{"formula": "tungsten (W)", "sg": "Im3̄m, cubic", "experiment": "shear modulus = 160 GPa (bcc, polycrystal), Young's modulus = 407 GPa (wire), C11 = 501 GPa (bcc), C12 = 204.37 GPa (cubic, single crystal, 297 K)", "xc": "DFT-PBEsol", "density of states within about 0.2 eV of the Fermi level [states/eV per atom]": 0.454, "mean Fermi velocity [10⁵ m/s]": 8.297, "shear modulus (Hill average) [GPa]": 156.2, "Young's modulus (Hill average) [GPa]": 404.1, "elastic constant C11 [GPa]": 546.8, "elastic constant C12 [GPa]": 215.4}
{"formula": "K₃LiCr₂O₈", "sg": "P3̄m1, trigonal", "xc": "PET-OMat-S+D3(BJ) (machine-learned potential)", "remark": "without LO-TO splitting", "top optical phonon [cm⁻¹]": 961}
{"formula": "hafnium diselenide (HfSe₂)", "sg": "I4̄2d, tetragonal", "experiment": "HfSe2 (P-3m1): band gap = 1.13 eV", "xc": "PBE0@PBE", "calculated band gap [eV]": 3.68}
{"formula": "anti-K2NiF4-type Sr₄Sb₂O", "case": "+6.75% shear strain between [100] and [001]", "xc": "DFT-PBEsol", "calculated band gap [eV]": 0.75}